DFT results

crystal, symmetry, theory, total magnetic moment per atom [μB per atom]
LiBeBN2, Cccm, r2SCAN, 0.0
CsZnIrF6, Imma, r2SCAN, 0.0